- HfTi5Ga6 (Immm), (001) surface, 6.0 Å film: DFT-HSE06 (remark: doubtful: it includes the strain energy of another functional's geometry) γ_surf 1.8 J/m²
- IrGe2 (Fm-3m, #225), Si at the Ge position (Si_Ge), 1 out of 16: BLYP (remark: doubtful: it includes the strain energy of another functional's geometry) substitutional energy -0.4 eV
- SrNi2Si (Pmmn, #59): PET-OMat-S (machine-learned potential) mean atomic volume 19 Å³ per atom
- Mn2RuZnN (P4/mmm): r²SCAN+rVV10 density of electronic states g(E) within roughly 0.4 eV on either side of the Fermi level 0.548 states/eV per atom, largest local magnetic moment (spin contribution) 3.174 μB
- Sr3Ag3Zn7Ga (P-1), middle pair: DFT-HSE06 (remark: doubtful: it includes the strain energy of another functional's geometry) defect pairing energy (negative when pairing is favourable) 0.014 eV
- La4CoCl5 (C2/m): DFT-PBEsol Debye temperature from elastic wave velocities 154.1 K
- LiCdBO3 (P-1), (110) surface, 8.8 Å film: DFT-HSE06 CBM depth below vacuum 2.3 eV
- Na2Cu2ZrS4 (C2/m, #12): DFT-PBEsol mean atomic volume 18 Å³ per atom
- Mg4Pt2GaGe, (11-20) slab, about 11 Å thick, orientation given in the ordered crystal's axes, with mercury in place of the outermost magnesium: DFT-HSE06 (remark: doubtful) density of electronic states g(E) within roughly 0.2 eV on either side of the Fermi level 0.266 states/eV per atom
- Ba3MgAg2(110) slab (P4/mmm, #123), slab thickness = 8.6 Å: HISS (remark: doubtful: it includes the strain energy of another functional's geometry) γ_surf 0.4 J/m²
- Mg4AgCu(100) slab (I422, #97), slab thickness = 16.2 Å: DFT-HSE06 computed band gap 0.0 eV
- BSe (R-3m, #166), nanosheet, 4 ML: mTASK ionization potential (IP) 5.0 eV